Simulation summary

Task: estimate the r²SCAN result for an O atom (bonded to 2 Ga and 1 Zn; 2.90 Å from the defect) at an O vacancy holding one H (charge -1; as H on metal; the missing O was bonded to 2 In and 1 Zn; nearest metals Zn at 1.4 Å, Ga at 1.5 Å, In at 2.4 Å, Zn at 2.9 Å and Zn at 3.5 Å) in a-InGaZnO4 obtained at a quenching rate of 3 K ps⁻¹ (remark: not checked against measurements; a learned potential made the glass; metals trap two of the electrons, and in HSE06 such forms are almost never as stable as charge +1; without the cell's charged background, about 0.2 eV higher per unit of positive charge; with the core hole its sign may differ).
Answer: O 1s XPS binding energy shift (initial-state approximation) referenced to the mean of all O sites in the defect-free film -0.26 eV and O 1s binding energy shift in the initial-state approximation, relative to the same atom without the defect -0.12 eV

Q: What does LDA give for La-doped polar orthorhombic HfO2 (Pca2₁) with La on 12.5% of cation sites and charge-compensating vacancies on 3.12% of O sites (stress-free, one quasi-random Hf28La4O62 cell, uniform polarization reversal with oxygen crossing the cation planes, through Pbcm) (remark: not checked against measurements; includes an atom's hop to another site)?
A: The transition-state energy for polarization switching, relative to the initial polar state is 185.1 meV per formula unit, the energy of the polarization-reversed state with respect to the starting state, for a fixed dopant arrangement is 54.2 meV per formula unit and the Psp (half the switching charge along c) is 75.0 μC/cm2.

Q: What does r2SCAN with semicore states give for a Ga atom (bonded to 5 O at 1.88 to 1.98 Å) in amorphous In-Ga oxide (In:Ga = 1:1) (defect-free, quenched sample 1) (remark: such values missed their lab check; a learned potential made the glass)?
A: The nuclear quadrupole coupling constant C_Q of ⁷¹Ga is 9.0 MHz.

Q: What does r²SCAN give for an O atom (bonded to 1 In, 1 Ga and 1 Zn; 2.92 Å from the defect) at an O vacancy (charge +2; the missing O was bonded to 2 In, 1 Ga and 1 Zn; nearest metals In at 2.1 Å, Ga at 2.2 Å, Zn at 2.5 Å, Zn at 3.6 Å and In at 3.6 Å) in amorphous indium gallium zinc oxide with an atomic ratio of In:Ga:Zn = 1:3:2 (remark: such values missed their lab check; a learned potential made the glass)?
A: The ¹⁷O NMR quadrupolar coupling parameter C_Q is 3.77 MHz and the asymmetry ηQ of the quadrupole coupling tensor is 0.39.

Q: What does HSE06-D3(BJ)//r2SCAN+rVV10 give for the reaction O-Hf(NEtMe)3* + iPrOH → O-Hf(NEtMe)2(OiPr)* + HNEtMe (co-reactant's ligand exchange; following O-H* + Hf(NEtMe)4 → O-Hf(NEtMe)3* + HNEtMe; the grafted Hf is bonded to one O and one OH of the surface) on α-cristobalite SiO2(101) with 4.9 single silanols per nm² (1.63 nm² cell) (remark: r2SCAN+rVV10 missed its lab check on barriers; the saddle covers only part of the step)?
A: The Ea (relative to the adsorbed state) is 0.39 eV, the transition-state energy relative to the separated reactants is -0.61 eV, the ΔE‡_rev (adsorbed products) is 0.42 eV and the effective energy barrier including the desorption step (largest climb from any state to any later state) is 0.53 eV.

Task: estimate the r²SCAN result for Ga on C's site in C (Fd-3m) (net spin 1 μB at charge 0 and 0 μB at charge -1) (remark: such values missed their lab check).
Answer: full width at half maximum of the emission band at 0 K for electron capture at charge 0 0.32 eV

Task: estimate the HISS result for an O vacancy with added Cl near the interface of amorphous Al2O3 on amorphous In3GaZn2O8 (0.4 Å into the amorphous Al2O3 from interface 1) (remark: one site in one model; a lower structure may be missing; not checked against measurements).
Answer: passivation reaction energy referenced to Cl2 molecules, with the Fermi level at mid-gap of amorphous In3GaZn2O8 (negative = exothermic) 0.13 eV and DFT reaction energy of HCl passivation with 1/2 H2 by-product, EF at mid-gap in amorphous In3GaZn2O8 (negative values exothermic) 1.15 eV

Task: estimate the scalar-relativistic MP2 result for an isolated neutral Na–Co atom pair (lowest electronic state found, relative to the separate atoms) (remark: not checked against measurements).
Answer: interaction energy at a separation of 1.8 Å 0.986 eV, interaction energy at a separation of 2 Å -0.132 eV and interaction energy at a separation of 2.2 Å -0.701 eV

Q: What does LDA give for rutile TiO2 with 2 Ca for Ti and 2 O vacancies in 8 formula units (lowest arrangement found, stress-free, space group Amm2, the ideal rutile cell's axes a ≤ b) (remark: the same calculation in PBEsol on the r2SCAN+rVV10 structure missed its lab check; the rutile cell is probably only metastable; the rutile cell is partly reconstructed; its symmetry isn't settled)?
A: The optical relative permittivity parallel to a is 4.95, the clamped-ion permittivity along the b axis is 4.95 and the optical-frequency dielectric constant for E ∥ c is 5.43.

Q: What does rev-vdW-DF2 give for the reaction Ni(Me-amd)* + O* → Ni* + CH3NC(CH3)(O)NCH3* on Ni(111) (Me-amd: N,N'-dimethylacetamidinate) (remark: this method missed its lab check)?
A: The barrier height from the separately adsorbed reactants is 1.98 eV.

Task: estimate the r²SCAN result for a Si dangling bond (backed by three O) with Sb in place of the Si near the interface of SiO2 on Si(001) (3.1 Å into the amorphous SiO2 from interface 1) (remark: one site in one model; not checked against measurements).
Answer: passivation reaction energy (negative if exothermic) exchanging atoms with rhombohedral Sb and Si (Fermi level at mid-gap of Si) 1.33 eV

Task: estimate the r2SCAN on r2SCAN+rVV10 geometries result for a C atom (bonded to 3 H and Si; one of 3 alike) of intact adsorbed SiHMe3 on (2×2)-O/Ru(0001) (0.25 ML, hcp hollow) (coverage 0.99 per nm²) (remark: at best metastable, as a reacted form is lower).
Answer: ground-state partial charge on C from Bader analysis -0.77 e, Bader charge of C with the core hole (hole charge included) -1.44 e and Bader electrons gained by the adsorbate upon core-hole creation (overestimates the charge transfer) 0.28